DFT results

When the (110) surface of ZnSe (F-43m) is measured, the surface energy is 0.6 J/m² ((110) face, fracture energy, fracture experiments).
Task: estimate the PET-OMat-S+D3(BJ) (machine-learned potential) result for the (110) surface of zinc-blende ZnSe [F-43m] (6.0 Å film).
Answer: surface energy 0.6 J/m²

Task: estimate the PBE result for a (0001) slab of hexagonal La2O3 [P-3m1, No. 164] (12.4 Å thick).
Answer: ionization potential 5.6 eV

Task: estimate the PBE result for a substitutional In impurity at the Zn site (InZn) in tetragonal beryllium zinc selenide (BeZnSe2) [I-42d, No. 122] (1 out of 8).
Answer: substitution energy 1.7 eV

Q: What does LDA give for hexagonal titanium indium carbide (Ti2InC) [P63/mmc, No. 194]?
A: The density of states within about 0.4 eV of the Fermi level is 0.379 states/eV per atom.

Task: estimate the LAK result for a (11-20) slab of trigonal lanthanum bismuth sulfide (LaBiS3) [P3m1, No. 156] (6.9 Å thick) (remark: doubtful: it includes the strain energy of another functional's geometry).
Answer: surface energy 0.3 J/m²

Q: What does PBEsol give for a neutral Si vacancy in GeSiO4 [P21/c] (36-atom cell) (remark: doubtful: the moment doesn't fit the electron count, so bands are partly filled on this k-mesh)?
A: The net spin moment of the cell is 3.469 μB and the largest spin moment on one atom is 0.282 μB.

Q: What does PW91 give for a neutral F vacancy defect (VF) (site 2 of 5) in orthorhombic Sr3CaHF7 [Amm2, No. 38] (calculated in a cell of 24 atoms)?
A: The net spin moment of the cell is 1 μB and the largest spin moment on one atom is 0.032 μB.

Task: estimate the PBEsol result for In4SeS3 [Pm].
Answer: bulk modulus 33 GPa

Q: What does WC give for a (11-20) slab of rhombohedral ordered Mg0.2Zn0.8Te [R3m, No. 160] (4.3 Å thick)?
A: The ionization potential is 5.5 eV.

Task: estimate the optB88-vdW result for hexagonal lanthanum lutetium rhodium boride (LaLuRh6B4) [P6/mmm, No. 191].
Answer: density of states within about 0.4 eV of the Fermi level 0.385 states/eV per atom

Q: What does r2SCAN give for In3GaSb4 [P-43m]?
A: The volume is 34 Å³ per atom.

Q: What does PW91 give for trigonal intermetallic BaCaMg8Y2 [P3m1, No. 156]?
A: The theoretical band gap is 0.0 eV.